{"formula": "Ta2Se(100)", "sg": "P4/nmm", "case": "5.0 Å film", "xc": "DFT (PBEsol)", "surface energy σ [J m⁻²]": 2.00}
{"formula": "CdSiN2", "sg": "R3m", "case": "(11-20) surface, 7.8 Å film", "xc": "PET-MAD-S 1.6+D3(BJ) (machine-learned potential)", "surface energy σ [J m⁻²]": 0.70}